First-principles data

Li2Ag3PuO6 (C2/m)
functional: r²SCAN
rms displacement along one axis at 0 K (Li): 0.089 Å
rms displacement along one axis at 0 K (Ag): 0.043 Å
rms displacement along one axis at 0 K (Pu): 0.027 Å
rms displacement along one axis at 0 K (O): 0.059 Å